compound; space group; method; result
La3PTe2; C2/m; r2SCAN+rVV10; "NN La–P separation 2.99 Å; NN La–Te separation 3.17 Å"
SrVMoO6; P1; r2SCAN+U; "magnetic Curie temperature 6.3 K; magnetic transition temperature (MFA) 9.6 K; Curie–Weiss temperature 9.6 K; bandwidth of the spin-wave dispersion 8.1 meV; spin-wave stiffness 16 meV Å²; micromagnetic exchange stiffness 0.05 pJ/m"
monoclinic La3Mg7Ir4; C2/m; r2SCAN; cell volume per atom 21.6 Å³ per atom
orthorhombic Ni5Ru; Cmmm; r2SCAN; "lightness (L*) 86; a* 1; b* (CIELAB color) 0.00; CIELAB chroma 1"
monoclinic Ba2As3; P21/c; r2SCAN+rVV10; me* 0.85 mₑ
hexagonal SrPdCu; P-6m2; r2SCAN; "average QTAIM atomic volume of Sr 19.2 Å^3; average QTAIM atomic volume of Pd 27.8 Å^3; average QTAIM atomic volume of Cu 20.8 Å^3"
monoclinic Na3TeCl7; Cm; r2SCAN+rVV10; "E_hull 72 meV per atom; cohesive energy 2.84 eV per atom; ρ 2.46 g cm⁻³; formation energy E_f calculated with spin–orbit coupling (SOC) -1.459 eV per atom"
tetragonal Ta2MnRh9; P4/mmm; r2SCAN; "magnitude of the Mn spin magnetic moment with spin-orbit coupling 3.82 Bohr magnetons; total spin magnetic moment with spin-orbit coupling 3.33 μB per formula unit"